Simulation summary

Pt2Al3 [P-3m1] was studied in PET-OMAD-S (machine-learned potential), where its bulk modulus K equals 152 GPa.
Within HSE06 hybrid DFT, ScZr2ZnN [P4/mmm] is found to have a bulk modulus K of 140 GPa.
Within r2SCAN meta-GGA, W2BiAgO8 [P-1] is found to have a bulk modulus K of 91 GPa.
PdPt3Si2 [Cm] was studied in PET-OMat-S (machine-learned potential) (remark: doubtful: the cell is unstable against strain in DFT), where its bulk modulus K equals 185 GPa.
CdZn5MgSe7 [Cm] was studied in MACE-MPA-0 (machine-learned potential), where its bulk modulus K equals 52 GPa.
Within DFT (PBEsol), Zn2CdBeTe4 [P-4m2] is found to have a bulk modulus K of 50 GPa.
Ir3Ti2La [P4/mmm] was studied in DFT (PBEsol), where its bulk modulus K equals 180 GPa.
Within DFT (PBEsol), ScTlGeBr6 [P312] is found to have a bulk modulus K of 17 GPa.
In2LiAsS2 [I-4m2] was studied in DFT (PBEsol), where its bulk modulus K equals 43 GPa.
Mo3HfN4 [Pm-3m] was studied in PET-OMat-S (machine-learned potential), where its bulk modulus K equals 325 GPa.
Within DFT (PBEsol), Ca2SrBaN8 [P2] is found to have a bulk modulus K of 65 GPa.
Within PET-MAD-S 1.6 (machine-learned potential), AlGaSc2N4 [P4/mmm] is found to have a bulk modulus K of 213 GPa.
L10 IrTa was studied in HSE06 hybrid DFT, where its bulk modulus K equals 304 GPa.
Within DFT (PBEsol), Ag8CuCo [Cmmm] (remark: not the ground state) is found to have a bulk modulus K of 128 GPa.
Within PET-OMAD-S (machine-learned potential), zinc-blende SiGe (at 4.5 GPa) is found to have a bulk modulus K of 97 GPa.
Within MACE-MPA-0 (machine-learned potential), Ta2CB [P-6m2] is found to have a bulk modulus K of 214 GPa.
Within DFT-LDA, BiLiCl6 [P312] is found to have a bulk modulus K of 35 GPa.
Within DFT (PBEsol), MgBeZn2Te4 [R3m] is found to have a bulk modulus K of 48 GPa.
ZnGa6La [P4/mmm] was studied in DFT (PBEsol), where its bulk modulus K equals 74 GPa.
Within PET-OMat-S (machine-learned potential), ZnAgSc2 [Cmcm] is found to have a bulk modulus K of 75 GPa.
half-Heusler PtHfGe was studied in PET-OMAD-S (machine-learned potential), where its bulk modulus K equals 157 GPa.
Within HSE06 hybrid DFT, Pb2Mg4BaSi [P4/mmm] is found to have a bulk modulus K of 42 GPa.
Within HSE06 hybrid DFT, BiTl3Se4 [I4/mmm] is found to have a bulk modulus K of 41 GPa.
MgHg4STe4 [Imm2] was studied in DFT (PBEsol), where its bulk modulus K equals 43 GPa.